Computed values

[HISS] interstitial H near the interface of amorphous HfO2 on amorphous Al2O3, 2.3 Å into the amorphous HfO2 from interface 2, bonded to 1 O at charge +1, bonded to 2 Hf at charge -1 (remark: one site in one model; the H stays a proton, with its electrons on the stack's own atoms; its depth differs with its charge; the same calculation in HSE06 missed its lab check): effective correlation energy U_eff at charge state 0 = -2.62 eV
[TASK] Ga dangling bond with two As and one O back-bond near the Al₂O₃/Ga-terminated GaAs(001) interface, depth 0.5 Å in GaAs from interface 2, between its lower cation-terminated (001) face and Al₂O₃ (remark: one site in one model; the same calculation in HSE06 failed its lab check on Si and SiC): effective correlation energy U_eff at charge state 0 = 0.43 eV